Calculated properties

Crystal & Space group & Case & Method & Remark & Effective mass of electrons [m_e] \\
\hline
BaAl2TiO6 & I-42m, tetragonal & - & r²SCAN & - & 1.53 \\
SrCaNCl & R3m & - & GGA-PBEsol & - & 0.61 \\
Mg2SnSiN4 & Aem2, orthorhombic & - & GGA-PBEsol & - & 0.24 \\
Zn6SeSTe4 & C222, orthorhombic & - & GGA-PBE & - & 0.09 \\
CSi2O6 & C222, orthorhombic & - & SCAN & - & 0.53 \\
Al4P3As & Amm2, orthorhombic & under uniaxial strain of +1.2% in the [010] direction & LDA & doubtful & 0.30 \\
CaZn3O4 & Pm & - & revPBE+D3(BJ) & - & 0.23 \\
CaZn2O3 & P3m1, trigonal & - & r²SCAN & - & 0.32 \\
AlB3N2As2 & Cm, monoclinic & - & GFN1-xTB (tight binding) & - & 0.30 \\
Sr2TiSnO6 & Pmm2 & at 2.5 GPa & r2SCAN+D3(BJ)-ATM & doubtful & 0.95 \\
Mo4Se3S5 & Cm & - & PBE+D3(BJ) & doubtful & 0.56 \\
GeSi5C6 & P3m1, trigonal & at the lattice parameters of SnSi5C6 & GGA-PBEsol & - & 0.44 \\
Sn5Ge3O8 & Cm, monoclinic & - & rev-vdW-DF2 & - & 0.38 \\
GaAl3As4 & Cm, monoclinic & shear strain of +4.5% between the [001] and [010] directions & LDA & - & 0.13 \\
Ga2CS & P3m1 & - & GGA-PBE & - & 0.15 \\
Ga2AlAs3 & P3m1, trigonal & -1.2% (0001) biaxial strain & GLLB-SC & - & 0.08 \\
LaAsSe3 & P21/m, monoclinic & - & GGA-PBE & - & 0.42 \\
Ba2Nb2O7 & Cmc21, orthorhombic & at the lattice parameters of Sr2Nb2O7 & GGA-PBEsol & - & 0.75 \\
LiMnRhO4 & Imma, orthorhombic & under uniaxial strain of +2% in the [100] direction & GGA-PBEsol & - & 1.37 \\
lithium hexafluoroplatinate(IV) (Li2PtF6) & P42/mnm, tetragonal & +3% (001) biaxial strain & GGA-PBE & doubtful & 2.50 \\
HfZr2TiO8 & C222, orthorhombic & -1% (001) biaxial strain & mBJ & - & 1.24 \\
arsenopyrite (iron arsenic sulfide) & - & shear strain of +2.25% between the [100] and [010] directions & rSCAN & - & 2.89 \\
CSiO4 & P21, monoclinic & - & r²SCAN & - & 0.55 \\
CdZn3STe3 & Pm, monoclinic & - & GGA-PBE & - & 0.09 \\
GaAl5P3As3 & P3m1, trigonal & +2% (0001) biaxial strain & r2SCAN+rVV10 & doubtful & 0.18 \\
ScIn2AlO6 & Cm, monoclinic & (010) biaxial strain, ε_∥ = +2%, ε_⊥ = 0 & LDA & - & 0.31 \\
As3SbSeTe5 & Cm, monoclinic & - & GGA-PBE & - & 0.11 \\
SnWO5 & Pmc21, orthorhombic & under uniaxial strain of -2% in the [001] direction & GGA-PBEsol & - & 1.31 \\
paraelectric lithium niobate & R-3c, rhombohedral & at a pressure of 4.5 GPa & GGA-PBEsol & - & 0.60 \\
MgZnSiGeO6 & R3, rhombohedral & -3% (0001) biaxial strain & r²SCAN & - & 0.36 \\
Pb3HfZr2S9 & P3m1, trigonal & - & GGA-PBEsol & - & 1.10 \\
SrPbHfTiO6 & Pmmm, orthorhombic & +1.5% (001) biaxial strain & GGA-PBEsol & - & 0.71 \\